Calculated properties

Calculations on RbMg4Sb3 (#123) with r²SCAN+rVV10 yield a maximum eigenvalue of the hole effective-mass tensor of 1.03 m0, a VB1–VB2 splitting at the VBM of 0.45 eV, a smallest vertical gap to the next band up among states near the conduction band edge of 0.86 eV and a minimum direct VB1–VB2 splitting near the VBM of 0.10 eV. Calculations on Li2PbGeS4 (#121) with r2SCAN meta-GGA yield a maximum eigenvalue of the hole effective-mass tensor of 0.93 m0, a VB1–VB2 splitting at the VBM of 0.81 eV, a smallest vertical gap to the next band up among states near the conduction band edge of 0.28 eV, a minimum splitting between the top two valence bands near the VBM of 0.20 eV and a max(me*, mh*) over all directions of 0.93 m0. With r²SCAN+rVV10, we obtain for Rb2MgCdI6 (#225) a maximum eigenvalue of the hole effective-mass tensor of 1.12 m0, a VB1–VB2 splitting at the VBM of 0.00 eV, a smallest vertical gap to the next band up among states near the conduction band edge of 3.14 eV, a minimum splitting between the top two valence bands near the VBM of 0.00 eV, an energy separation between the CBM and the opposite-spin conduction band edge of 0.00 eV and an energy separation between the VBM and the opposite-spin valence band edge of 0.00 eV. With GGA-PBEsol, we obtain for β-Ge3N4 (P63/m) a maximum eigenvalue of the hole effective-mass tensor of 7.81 m0, a m*_DOS,h of 5.49 m0, a VB1–VB2 splitting at the VBM of 0.24 eV and a minimum splitting between the top two valence bands near the VBM of 0.00 eV. Calculations on cubic double perovskite Sr2AlSbO6 with r2SCAN meta-GGA yield a maximum eigenvalue of the hole effective-mass tensor of 1.71 m0, a VB1–VB2 splitting at the VBM of 0.00 eV, a smallest vertical gap to the next band up among states near the conduction band edge of 2.90 eV and a minimum splitting between the top two valence bands near the VBM of 0.00 eV. Calculations on TlGaSe2 (#140) with r²SCAN+rVV10 yield a maximum eigenvalue of the hole effective-mass tensor of 5.583 m0, a VB1–VB2 splitting at the VBM of 0.77 eV, a mean effective mass m* of the heavier charge carrier of 0.58 m0 and a contrast between electron and hole directions of 17.6. Calculations on In4GeSiS4 (#164) with a calculation of effective masses (r²SCAN on HSE06's structure, without spin-orbit coupling) (remark: or more) yield a maximum eigenvalue of the hole effective-mass tensor of 50 m0. With r2SCAN meta-GGA, we obtain for NaCdP (Pnma) a maximum eigenvalue of the hole effective-mass tensor of 0.99 m0, a VB1–VB2 splitting at the VBM of 0.02 eV, a smallest vertical gap to the next band up among states near the conduction band edge of 0.39 eV, a minimum splitting between the top two valence bands near the VBM of 0.00 eV and a r2SCAN mean effective mass m* of the heavier carrier type of 0.69 m0. With a calculation of effective masses (r²SCAN on HSE06's structure, without spin-orbit coupling), we obtain for Mg4ScPS4 (#65) a maximum eigenvalue of the hole effective-mass tensor of 8.31 m0, a VB1–VB2 splitting at the VBM of 0.15 eV, a smallest vertical gap to the next band up among states near the conduction band edge of 0.64 eV, a minimum splitting between the top two valence bands near the VBM of 0.14 eV, an energy separation between the CBM and the opposite-spin conduction band edge of 0.00 eV and an energy separation between the VBM and the opposite-spin valence band edge of 0.00 eV. Calculations on BaMn2As2 (#139) with r²SCAN+rVV10 yield a maximum eigenvalue of the hole effective-mass tensor of 1.88 m0, a VB1–VB2 splitting at the VBM of 0.21 eV, a smallest vertical gap to the next band up among states near the conduction band edge of 0.05 eV, a minimum splitting between the top two valence bands near the VBM of 0.11 eV, an energy separation between the CBM and the opposite-spin conduction band edge of 0.00 eV and an energy separation between the VBM and the opposite-spin valence band edge of 0.00 eV. With r²SCAN+rVV10, we obtain for In3AsSe2Br2 (Imm2) a maximum eigenvalue of the hole effective-mass tensor of 1.94 m0, a VB1–VB2 splitting at the VBM of 0.09 eV, a smallest vertical gap to the next band up among states near the conduction band edge of 1.35 eV, a minimum splitting between the top two valence bands near the VBM of 0.01 eV and an average in-plane electron effective mass of 0.21 m0. With r2SCAN meta-GGA, we obtain for Ge2TeI2 (R-3m) a maximum eigenvalue of the hole effective-mass tensor of 1.01 m0, a VB1–VB2 splitting at the VBM of 1.29 eV, a smallest vertical gap to the next band up among states near the conduction band edge of 0.00 eV, a minimum splitting between the top two valence bands near the VBM of 0.95 eV and a r2SCAN mean in-plane electron effective mass me* of 0.43 m0. Calculations on Ag4SiO4 (P42/n) with r2SCAN meta-GGA yield a maximum eigenvalue of the hole effective-mass tensor of 1.73 m0, a VB1–VB2 splitting at the VBM of 0.00 eV, a smallest vertical gap to the next band up among states near the conduction band edge of 0.79 eV, a minimum splitting between the top two valence bands near the VBM of 0.00 eV, an energy separation between the CBM and the opposite-spin conduction band edge of 0.00 eV and an energy separation between the VBM and the opposite-spin valence band edge of 0.00 eV. With r2SCAN meta-GGA, we obtain for inverse perovskite LiBaH3 a maximum eigenvalue of the hole effective-mass tensor of 0.42 m0, a m*_DOS,h of 0.89 m0, a VB1–VB2 splitting at the VBM of 2.19 eV and a minimum splitting between the top two valence bands near the VBM of 1.86 eV. With r2SCAN meta-GGA, we obtain for KAu (#225) a maximum eigenvalue of the hole effective-mass tensor of 2.686 m0 and a VB1–VB2 splitting at the VBM of 0.94 eV. With r²SCAN+rVV10, we obtain for ThNI (#129) a maximum eigenvalue of the hole effective-mass tensor of 5.90 m0, a VB1–VB2 splitting at the VBM of 0.00 eV, a smallest vertical gap to the next band up among states near the conduction band edge of 0.55 eV, a minimum splitting between the top two valence bands near the VBM of 0.00 eV, an energy separation between the CBM and the opposite-spin conduction band edge of 0.00 eV and an energy separation between the VBM and the opposite-spin valence band edge of 0.00 eV.